Simulation summary

NaTe [P63/mmc]
functional: PET-MAD-S 1.6 (machine-learned potential)
E_f: -0.84 eV per atom
measured: NaTe (phase not stated): formation enthalpy -41.4 kcal/mol (298 K)

AlTaZn [P4/nmm]
functional: optB86b-vdW
E_f: -0.08 eV per atom

In2Mg2Sr [I4/mmm]
functional: r²SCAN
E_f: -0.25 eV per atom

LaRh2B2O [I4/mmm]
functional: r²SCAN
E_f: -1.29 eV per atom

Pd5TiZn [P4/mmm]
functional: HSE
E_f: -0.60 eV per atom

LiCuAl2SeTe3 [P1]
functional: r²SCAN
E_f: -0.72 eV per atom

Al3BaCu [I4mm]
functional: PBEsol+D3
remark: doubtful: it includes the strain energy of another functional's geometry
E_f: -0.20 eV per atom

MgP2 [Pna21]
functional: r2SCAN+D3(BJ)-ATM
remark: doubtful: it includes the strain energy of another functional's geometry
E_f: -0.46 eV per atom